Simulation summary

Task: estimate the LAK + Landauer transport result for the O atom occupying a grain-boundary interstice in hcp Ru, asymmetric 64° boundary, (8 -9 1 12)/(3 2 -5 -18) (site ranked 2 of 159 by stability with a machine-learned interatomic potential (1 = most stable), 0.8 solute atoms/nm²) (remark: the same calculation in r2SCAN missed its lab check on pure metals' clean boundaries).
Answer: segregation-induced change in GB specific resistance 0.030 fΩ m², resistance-area product 0.728 fΩ m², 1 − T̄ for electrons incident from the (8 -9 1 12) grain (T̄ = mean transmission probability) 54.9 %, 1 − T̄ for electrons incident from the (3 2 -5 -18) grain (T̄ = mean transmission probability) 56.7 % and area-normalized Landauer conductance 0.7659 ×10¹⁵ S/m²